Calculated properties

According to r²SCAN+rVV10, monoclinic OsTbTe4Tm4 (C2/m, no. 12) has a mass density of 9.18 g/cc, an E_hull (compound itself excluded from the hull) of 20 meV atom⁻¹ and a total density of states (TDOS) at E_F of 0.61 per eV per atom.